Simulation summary

With DFT (r2SCAN), we obtain for a S atom occupying an O lattice site paired with a Sc atom occupying a Hf lattice site (S(O)–Sc(Hf)) in monoclinic HfO2 (space group P21/c) (q = +1, 3-fold coordinated O site, host O–Hf bond lengths 2.04–2.14 Å) a Bader charge of O (one atom 3.2 Å from the defect's centre) of -1.34 e, a Bader charge of Hf (one atom 3.2 Å from the defect's centre) of 2.62 e, a Bader charge of O (mean over 3 atoms 3.3 Å from the defect's centre) of -1.32 e, a Bader charge of O (one atom 3.4 Å from the defect's centre, the lower in value of 2 sorts there) of -1.34 e, a Bader charge of O (one atom 3.4 Å from the defect's centre, the higher in value of 2 sorts there) of -1.28 e and a Bader charge of O (one atom 3.8 Å from the defect's centre) of -1.29 e.